Within LDA, tetragonal (P42/nmc) ZrO2 with La on 12.5% of the cation sites and compensating vacancies on 3.12% of the O sites (stress-free, one quasi-random Zr28La4O62 cell) (remark: not checked against measurements) is found to have an average ion-clamped dielectric constant ε$_∞$ of 5.46.
a slab model of the orthorhombic Pbcn ZrO$_2$ (011) surface (free-standing, 7 cation layers) (indices based on a 5.0 × 5.6 × 5.2 Å unit cell, bare surfaces) was studied in r2SCAN on r2SCAN+rVV10 geometries (remark: not checked against measurements; the Pbcn crystal isn't quite a minimum; the film left that phase as it relaxed, and what it became depends on the search), where its surface excess energy per unit area relative to the parent crystal, averaged over both sides equals 1.630 J m-2, its E$_{rel}$ (reference: bulk monoclinic P21/c) equals 684.4 meV per cation and its absolute difference in E$_{vac}$ between the top and bottom surfaces equals 0.00 eV.
The reaction GeH3* → GeH2* + H* (decomposition of an adsorbed fragment; the group's H moves to a surface Ge atom that is bonded to its site, and its Ge atom bonds to a surface Ge atom that is bonded to its site) at neighbouring atoms of two dimers in one row (Ge-GeH3 and Ge-H) on otherwise clean Ge(001)-2×1 (2.56 nm² cell) was studied in r2SCAN+rVV10 (remark: not checked against measurements; a state with two lone dangling bonds may have a lower, spin-polarized form), where its E$_{rxn}$ equals -0.07 eV.
Within PBE0-D3(BJ)//ωB97X-D3(BJ), the gas-phase dissociative electron attachment e⁻ + Ru(allyl)Cl(CO)2 → Ru(allyl)Cl(CO)⁻ + CO (remark: not checked against measurements) is found to have a thermochemical onset at 0 K of -0.42 eV.
the aqueous cleavage of the Si-Si bond of SiF-Si at a corner of a ten-atom cage cut from silicon and capped with H, as on a (111) face (a cluster model of silicon) by F⁻ (3 extra explicit H2O, [etchant] = 1 M, associative pathway) was studied in PBE0-D3(BJ)/SMD//B3LYP-D4 (remark: this method missed its lab check; the change with temperature is unreliable; rough, as its top isn't a saddle; B3LYP-D4 and ωB97M-V disagree, so the saddle may be misplaced), where its log10 of the pseudo-first-order Eyring rate constant per bond in s⁻¹ at 80 °C and 1 mol/L etchant equals -1.5.
tetragonal (P42/nmc) Hf0.5Zr0.5O2 with Ba on 3.12% of the cation sites and compensating vacancies on 1.56% of the O sites (clamped to the polar phase's (111) plane at +1% biaxial strain, in its own lowest orientation, one quasi-random Zr16Hf15BaO63 cell) was studied in LDA (remark: not checked against measurements; the tetragonal cell is distorted, and is tetragonal only on average), where its average ion-clamped dielectric constant ε$_∞$ equals 5.35.
Within r2SCAN, antisite nitrogen on the aluminum sublattice in aluminum nitride (AlN) (spin state with total moment 1 μB for defect charge +3 and 0 μB for defect charge +2, metastable form of the defect at charge +2) (remark: one charge would lose its carrier to a band; one vibration describes it poorly; such barriers missed their lab check, and real ones can be far lower) is found to have a classical hole-capture energy barrier from the crossing of the configuration-coordinate curves, initial charge +2 of 0.64 eV.
the gas-phase reaction Se(OEt)2 + NH3 → Se(NH2)(OEt) + EtOH was studied in PBE0-D3(BJ) (remark: not checked against measurements), where its ΔH$_{rxn}$ at 298 K equals -7.4 kJ mol⁻¹ and its entropy change of the reaction at 298 K and 1 bar equals 27 J/(mol K).
Within ωB97M-V//ωB97X-D3(BJ), gaseous VMe2 (name: dimethylvanadium) is found to have a positive-ion energy change on relaxing from the neutral's geometry (ion undergoes rearrangement) of -1.25 eV and a ΔE$_{relax}$ (anion, neutral geometry → anion geometry) of -0.14 eV.
Within rev-vdW-DF2, an ordered monolayer of the silanetriol C12H25F3O3Si (O-H* + R-Si(OH)3 → O-Si(OH)2R* + H2O, R = 12,12,12-trifluorododecyl) on α-quartz SiO2(0001) with 9.7 geminal silanols per nm² (4.87 molecules per nm², 1 per cell) (remark: this kind of calculation missed its lab check; such tilts were far too large; the silanes aren't cross-linked; includes a rearrangement of the surface) is found to have a chain tilt θ$_t$ away from the perpendicular to the surface of 33 degrees.
Within optB88-vdW//rev-vdW-DF2, bond scission in CHCHCHCCH* to give CHCHCHC* and CH* on NiSi(010) with a mixed Ni–Si termination (axis convention b < a < c) (remark: the same calculation in rev-vdW-DF2 missed its lab check; the surface itself rearranges) is found to have an E$_{TS}$ − E$_{IS}$, with the adsorbed reactant as initial state of 1.41 eV.
An O atom (bonded to 3 Ga; 3.43 Å from the defect) at interstitial H (charge +1; as a hydroxyl; nearest metals Ga at 2.3 Å, Ga at 2.4 Å, Ga at 2.4 Å, Ga at 2.8 Å and Ga at 3.0 Å) in amorphous Ga2O3 was studied in LAK on r2SCAN geometries (remark: such values missed their lab check; a learned potential made the glass), where its C_Q(¹⁷O) equals 4.02 MHz.
Within HSE06, Sc on Si's site in diamond cubic Si (Fd-3m) (net spin 0 μB at charge +1 and 1 μB at charge 0, in a metastable form at charge 0) (remark: it has rearranged away from the named sites) is found to have a mass-weighted atomic displacement between the relaxed +1 and 0 charge states of 1.03 amu^½ Å and a largest shift in atomic position between the relaxed +1 and 0 charge states of 0.07 angstrom.
Within ωB97M-V//ωB97X-D3(BJ), the dissociation of gaseous Ir(CO)(N$_2$) into Ir(CO) and N$_2$ (remark: not checked against measurements) is found to have a bond strength (BDE, 0 K) of 1.07 eV.
Within B2GP-PLYP-D3(BJ)//ωB97X-D3(BJ), the gas-phase ion-pair formation e⁻ + Si(iBu)Cl2 → Si(iBu)Cl⁺ + Cl⁻ + e⁻ (remark: not checked against measurements) is found to have a thermochemical onset at 0 K of 7.93 eV.
Within r2SCAN+rVV10//rev-vdW-DF2, the decomposition of surface-bound Ta(CH$_3$)$_3$Cl$_2$ to surface-bound Ta(CH$_3$)$_2$Cl$_2$ and CH$_3$ on silicon-terminated TaSi$_2$(10$\bar{1}$2) (remark: the same calculation in rev-vdW-DF2 missed its lab check) is found to have an E$_{TS}$ − E$_{IS}$, with the adsorbed reactant as initial state of 0.32 eV and an apparent activation barrier, referenced to the gas-phase reactant of -0.94 eV.